First-principles data

Crystal	Symmetry	System	expt.	Method	Remark	Result
α-tin monoxide	-	-	-	r2SCAN+rVV10	-	density of states within about 0.2 eV of the Fermi level 0.038 states/eV per atom
PtRu	P-6m2	(11-20)-oriented surface, 6.8 Å thick film	-	r2SCAN	-	density of states within about 0.2 eV of the Fermi level 1.428 states/eV per atom
N2TiZr	R-3m	(11-20)-oriented surface, 9.3 Å thick film	-	PBEsol	doubtful	density of states within about 0.2 eV of the Fermi level 0.343 states/eV per atom
MnFe3	C2/m	(010) surface, 4.8 Å film	-	LDA	doubtful	density of states within about 0.2 eV of the Fermi level 1.686 states/eV per atom
body-centered tetragonal indium	-	(001)-oriented surface, 9.1 Å thick film	-	PBE	doubtful	density of states within about 0.2 eV of the Fermi level 0.564 states/eV per atom
AlBP2	C2/m	(100)-oriented surface, 5.9 Å thick film	-	PBE+D3	-	density of states within about 0.2 eV of the Fermi level 0.221 states/eV per atom
FeNi3	I4/mmm	-	FeNi3 (Cu3Au type (L1_2), Pm-3m): ordered moment 2.97 μB (for Fe, 298 K, neutron diffraction and magnetization)	r2SCAN	-	density of states within about 0.2 eV of the Fermi level 0.849 states/eV per atom; mean Fermi velocity 2.813 10⁵ m/s; spin polarisation near the Fermi level -67.75 %; largest spin moment on one atom 3.082 μB
CaMnCoP2	I-4m2	-	-	PBEsol	-	density of states within about 0.2 eV of the Fermi level 0.433 states/eV per atom
GeSiTi2	C2/m	(010)-oriented surface, 3.6 Å thick film	-	PBE	-	density of states within about 0.2 eV of the Fermi level 1.134 states/eV per atom
nickel	Fm-3m	(111)-oriented surface, 8.0 Å thick film	-	PBEsol	-	density of states within about 0.2 eV of the Fermi level 1.763 states/eV per atom; spin polarisation near the Fermi level -80.94 %; largest spin moment on one atom 0.662 μB
T′-Nd2CuO4	I4/mmm	(100) surface, 3.9 Å film	-	PBE	-	density of states within about 0.2 eV of the Fermi level 0.998 states/eV per atom; spin polarisation near the Fermi level 71.45 %
CoNiAl2	P4/mmm	(110) surface, 7.9 Å film	-	r2SCAN	-	density of states within about 0.2 eV of the Fermi level 0.591 states/eV per atom
AgTa	P4/nmm	(001)-oriented surface, 18.1 Å thick film	-	r2SCAN+rVV10	-	density of states within about 0.2 eV of the Fermi level 0.950 states/eV per atom
δ′-niobium nitride	-	(10-10)-oriented surface, 7.7 Å thick film	-	PBEsol	-	density of states within about 0.2 eV of the Fermi level 0.462 states/eV per atom
CuMgO3Zn	P3m1	(11-20)-oriented surface, 4.8 Å thick film	-	PBEsol	-	density of states within about 0.2 eV of the Fermi level 0.352 states/eV per atom; spin polarisation near the Fermi level -78.28 %; largest spin moment on one atom 0.533 μB
ZrN	P63/mmc	-	-	PBEsol	-	density of states within about 0.2 eV of the Fermi level 0.261 states/eV per atom
rock-salt yttrium antimonide	Fm-3m	(001)-oriented surface, 12.4 Å thick film	-	revPBE	-	density of states within about 0.2 eV of the Fermi level 0.118 states/eV per atom
INi2P	Cm	(010)-oriented surface, 3.7 Å thick film	-	LDA	-	density of states within about 0.2 eV of the Fermi level 0.443 states/eV per atom
AuLi2Sn	F-43m	(110)-oriented surface, 4.6 Å thick film	-	PBEsol	-	density of states within about 0.2 eV of the Fermi level 0.393 states/eV per atom
C3GeSi3Sn	P3m1	(11-20)-oriented surface, 5.1 Å thick film	-	PBE	-	density of states within about 0.2 eV of the Fermi level 0.376 states/eV per atom
Hf3CN2	C2/m	(100) surface, 14.6 Å film	-	PBE	-	density of states within about 0.2 eV of the Fermi level 0.380 states/eV per atom
N3Ta2W	P-62m	(10-10)-oriented surface, 8.9 Å thick film	-	PBE	-	density of states within about 0.2 eV of the Fermi level 0.442 states/eV per atom
Fe2LaP2	I4/mmm	(101)-oriented surface, 7.1 Å thick film	-	PBEsol	doubtful	density of states within about 0.2 eV of the Fermi level 1.095 states/eV per atom
CdZn	P-6m2	(11-20) surface, 10.2 Å film	-	PBE	-	density of states within about 0.2 eV of the Fermi level 0.325 states/eV per atom